Calculated properties

DD-RSH-CAM run on beta-silicon nitride, rhenium-for-silicon substitution finished: d_min(Re–N), q = -3 = 1.66 Å, off-center displacement of Re (charge state -3) = 0.87 Å
RPBE run on orthorhombic Mo2C (dimolybdenum carbide) (space group Pbcn), isotypic with ζ-Fe2N, a < c < b, shear on (010) toward [001], fully relaxed except for the applied shear (remark: not checked against measurements; in r2SCAN an instability sets in before the peak) finished: engineering shear strain γm corresponding to the stress maximum = 21 %
r2SCAN+rVV10 run on SiO2(101) (α-cristobalite, 4.9 single silanols/nm²), band of the rock of CH3 bonded to Si (mixed with the antisymmetric Si-C stretch of CH3 bonded to Si; the 2nd highest in wavenumber of 3 such; 2 modes per cell) at the reacting site after the step Hf-O-H* + SiMe3(NMe2) → Hf-O-SiMe3* + HNMe2 (earlier: HfCl4 binds at O-H and loses Cl as HCl, then H2O replaces the grafted group's Cl with OH, releasing HCl (three times)), supercell cross-section 1.6 nm² (remark: such values missed their lab check in r2SCAN+rVV10; the product may have lower forms) finished: lower end of the band's harmonic frequency range = 763 1/cm, harmonic wavenumber of the highest mode in the band = 769 1/cm, harmonic wavenumber ν̃ probed by a surface-normal electric field = 763 1/cm, harmonic wavenumber ν̃ probed by an in-plane electric field = 768 1/cm
r2SCAN+rVV10 run on partially F-exchanged GaN(10-10) (6.1 OH per nm² replaced by F), originally with one OH on each top Ga and one H on each top N, 0.99 nm^2 surface supercell finished: VBM of the upper half of the slab vs. vacuum = -8.05 eV, lowest unoccupied state in the upper half of the slab, referenced to the vacuum level = -5.13 eV
r2SCAN run on A-type lanthanum oxide, yttrium-for-lanthanum substitution paired with a silicon-for-lanthanum substitution, ground-state structure at each charge state q (remark: not checked against measurements) finished: lowest principal value of the defect elastic dipole, q = +1, Fermi energy at the valence-band maximum (expansion positive) = -19.7 eV, intermediate principal component of the defect elastic dipole in charge state +1, Fermi energy at the valence-band maximum, positive for a defect that expands the host = -17.7 eV, maximum eigenvalue of the elastic dipole tensor Pij for q = +1 and EF = E_VBM (positive = expansive) = 2.1 eV
HSE06 run on interstitial O near the SiO2/Si(111) interface, 0.6 Å from interface 1 into the Si, q = 0: bonded to 2 Si, q = -2: bonded to 2 Si (remark: one site in one model; its rebonding leaves an atom further out short of a bond; this method missed its lab check) finished: isotropic 29Si hyperfine splitting constant of the atom bearing the most spin density, in the -1 charge state = -196.3 MHz
RPBE-D3//r2SCAN+rVV10 run on RuO4 on OH/H-terminated Ge(100)-(2×1), one of each per dimer, with the OH groups all on one side of the dimer row, coverage 0.78 per nm², reacted: RuO4H (with H from the surface, on Ge) (remark: not checked against measurements; other products may be lower) finished: E_ads for reactive adsorption from the gas phase (negative if exothermic) = -2.71 eV
r2SCAN run on amorphous oxide of In and Zn in the atomic ratio 2:1, In atom (bonded to 5 O; 3.28 Å from the defect) at interstitial H (charge +1; as a hydroxyl; nearest metals Zn at 2.3 Å, Zn at 2.4 Å, In at 2.7 Å, Zn at 2.9 Å and In at 2.9 Å) (remark: such values missed their lab check, which had only other elements; a learned potential made the glass) finished: ¹¹⁵In NQCC (C_Q) = 155 MHz, electric field gradient asymmetry parameter = 0.65
r2SCAN run on zinc-blende aluminum arsenide (space group F-43m), hydrogen at an interstitial site paired with a tellurium-for-arsenic substitution, charge 0, C3v symmetry, local vibrational mode: the 2nd highest of 2, a bend or wag of H across its bond to Al, 2-fold degenerate finished: vibrational frequency in the harmonic approximation = 739 1/cm, vibrational wavenumber in the harmonic approximation using a cell with 64 sites and a single k point = 760 1/cm, harmonic frequency with the defect's H replaced by D = 534 1/cm
r2SCAN run on an extra C atom in amorphous Ta4N, in one cell, at the highest saddle of the easiest endless path, with nearby atoms Ta 2.03, Ta 2.04, Ta 2.25, Ta 2.26, Ta 2.28 Å away, without zero-point energy (remark: not checked against measurements; for H in metallic glasses such barriers are mostly above the measured ones; a learned potential made the glass) finished: activation energy for carbon permeation per atom, relative to diamond = 0.65 eV
r2SCAN with a full core hole run on In-Ga-Zn oxide (amorphous, 3:2:1 metal atomic ratio), O atom (neighbours Zn at 1.86 Å (which has 4 O), In at 2.07 Å (5 O), In at 2.09 Å (5 O); 1.98 Å from the defect) at an O vacancy (charge +2; the missing O was bonded to 2 In, 1 Ga and 1 Zn; nearest metals In at 2.5 Å, Zn at 2.5 Å, In at 2.6 Å, Ga at 3.1 Å and Ga at 3.1 Å), spectrum broadened by 1 eV, photon energies calibrated using the experimental ZnO peak (remark: such values missed their lab check; a learned potential made the glass) finished: E_onset (O K-edge, σ = 0.25 Mb) = 531.81 eV, O K-edge XAS intensity-weighted average energy (IWAE, 528–548 eV) = 538.33 eV, photon energy of the 1st of 3 absorption maxima at the oxygen K edge = 534.0 eV, energy position of oxygen K-edge XANES peak 2 of 3 = 536.6 eV, hν at O K-edge XAS peak 3 of 3 = 543.1 eV
PBEsol on HSE06 geometries run on monoclinic zirconia (space group P21/c), niobium-for-zirconium substitution paired with a chlorine-for-oxygen substitution, charge -1, spin 1/2, on the O site with 3 Zr at a mean 2.09 Å, about C1 symmetry, nucleus: Nb with 6 O at 2.12 to 2.34 Å and 1 Cl at 2.39 Å, part of the defect and with the most spin finished: atomic spin population (Voronoi partitioning) = 0.681 electrons